InAlP$_{2}$ in space group P-4m2 doped to 1.4×10²¹ cm⁻³ with Si on the P sublattice (6.25% of sites), atomically ordered alloy, neutral dopants on a regular lattice, r2SCAN cell of the dopant-free crystal, SOC off
functional: TASK on r2SCAN geometries
remark: not checked against measurements
valence band maximum minus Fermi energy for the pristine crystal with an equal number of holes in the rigid-band picture: 0.307 eV
N(E$_{F}$) of the undoped host with rigid bands at the same hole concentration: 9e+21 per eV per cm³

γ-InSe (R3m) with 2 at.% of the Se sublattice occupied by As (3.4×10^20 cm^-3), layered bulk, q = 0 dopants in a periodic supercell, site adjacent to 3 In on the −z side of its layer, cell fixed at the host r2SCAN+rVV10 lattice, dopant site 3m, spin-orbit coupling not included
functional: TASK on r2SCAN+rVV10 geometries
remark: not checked against measurements; another form is close in energy, and other methods may prefer it
depth of the Fermi level below the VBM (pristine host, same hole density, compensating jellium): 0.248 eV

ZnTe (F-43m) with Li on 6.25% of the Zn sites (1.1×10²¹ cm⁻³), periodic array of neutral dopants, at the undoped r2SCAN+rVV10 lattice, no spin-orbit coupling
functional: DFT-r2SCAN
remark: not checked against measurements
E$_{V}$ − E$_{F}$: 0.234 eV
E$_{C}$ − E$_{F}$: 2.189 eV

germanium-doped BP (F-43m) with a dopant concentration of 6.7×10²⁰ atoms/cm³ (1.56% of the phosphorus replaced), regularly spaced neutral dopants, constrained to the pristine r2SCAN cell, no SO coupling
functional: DFT-r2SCAN
remark: not checked against measurements
valence band maximum minus Fermi energy for the pristine crystal with an equal number of holes in the rigid-band picture: 0.229 eV
N(E$_{F}$) of the undoped host with rigid bands at the same hole concentration: 4.5e+21 per eV per cm³

silicon-doped GaSb (F-43m) with a dopant concentration of 2.7×10²⁰ atoms/cm³ (1.56% of the antimony replaced), periodic doping, neutral charge state, lattice vectors held at pristine r2SCAN+rVV10 values, SOC off
functional: DFT-r2SCAN
remark: not checked against measurements
E$_{V}$ − E$_{F}$: 0.162 eV
E$_{C}$ − E$_{F}$: 0.665 eV

calcium-doped InAs (F-43m) with a dopant concentration of 5.6×10²⁰ atoms/cm³ (3.12% of the indium replaced), periodic doping, neutral charge state, lattice vectors held at pristine r2SCAN+rVV10 values, SOC off
functional: HSE06 on r2SCAN geometries
remark: not checked against measurements
E$_{V}$ − E$_{F}$: 0.171 eV
E$_{C}$ − E$_{F}$: 0.642 eV

AlAs (F-43m) at 6.25% Cd occupancy of the Al site (1.4×10²¹ Cd atoms per cm³), regularly spaced neutral dopants, constrained to the pristine r2SCAN cell, no SO coupling
functional: LAK on r2SCAN geometries
remark: not checked against measurements
depth of the Fermi level below the VBM (pristine host, same hole density, compensating jellium): 0.230 eV

γ-InSe (R3m) with 6.25 % of the In atoms substituted by Cd, i.e. 1.1×10²¹ Cd per cm³, no SOC, bulk layered, periodic neutral dopants at the undoped r2SCAN+rVV10 lattice constants, 3m site beside 3 Se and 1 In, lower half of the layer in z
functional: LAK on r2SCAN+rVV10 geometries
remark: not checked against measurements; another form is close in energy, and other methods may prefer it
valence band maximum minus Fermi energy for the pristine crystal with an equal number of holes in the rigid-band picture: 0.462 eV
N(E$_{F}$) of the undoped host with rigid bands at the same hole concentration: 4.1e+21 per eV per cm³